First-principles data

Crystal & Symmetry & Case & Theory & Remark & γ_surf [J/m2] \\
\hline
Mg5ZnO6 & Cmmm & (010) surface, 19.0 Å film & LDA & doubtful: it includes the strain energy of another functional's geometry & 1.30 \\
CoFe(11-20) & R-3m & film 7.6 angstroms in thickness & PBE & - & 2.35 \\
orthorhombic tungsten diphosphide(0 1 0) & - & film 5.6 angstroms in thickness & revPBE & doubtful: it includes the strain energy of another functional's geometry & 1.26 \\
NaBiSSe(1 0 0) & Pmn21 & film 8.4 angstroms in thickness & PBE+D3(BJ) & doubtful: it includes the strain energy of another functional's geometry & 0.47 \\
W2MoSi6 & C222 & (001) surface, 6.6 Å film & r²SCAN & doubtful: it includes the strain energy of another functional's geometry & 2.21 \\
TiSe (titanium(II) selenide) & Pnma & (1 0 0) slab, film 9.6 angstroms in thickness & LDA & doubtful: it includes the strain energy of another functional's geometry & 1.63 \\
Fe2Ni(10-11) & P-3m1 & film 4.0 angstroms in thickness & PBE & doubtful: it includes the strain energy of another functional's geometry & 2.27 \\
TaNbO5(1 0 0) & Pmn21 & film 5.8 angstroms in thickness & PET-OMAD-S (machine-learned potential) & - & 0.73 \\
N-melilite La2Si3N4O3(1 0 0) & - & film 7.8 angstroms in thickness & vdW-DF-cx & doubtful: it includes the strain energy of another functional's geometry & 2.48 \\
MoSi2-type Au2Al(1 1 0) & - & film 4.7 angstroms in thickness & EAM (force field) & - & 0.88 \\
WMoN2 & Pnnm & (100) surface, 4.9 Å film & PET-MAD-S 1.6 (machine-learned potential) & - & 1.98 \\
orthorhombic MgSiN2 & Pna21 & (010) surface, 16.2 Å film & LAK & doubtful: it includes the strain energy of another functional's geometry & 2.09 \\
WMo(0 0 1) & Imma & film 17.8 angstroms in thickness & MACE-MPA-0 (machine-learned potential) & - & 3.06 \\
ZrTiS4(0 1 0) & P21/m & film 3.7 angstroms in thickness & PBEsol & - & 0.37 \\
BaSrBiCl(1 1 0) & P4/mmm & film 6.6 angstroms in thickness & PBEsol & - & 0.25 \\
RuNiGe2(1 1 0) & P4/mmm & film 4.3 angstroms in thickness & PBEsol & - & 1.05 \\